Calculated properties

* trigonal CdCoS2 (P3m1, trigonal): r²SCAN largest atomic moment 2.36 μB, magnetisation 0.00 T, lead of parallel spins over the best other order -77 meV per magnetic atom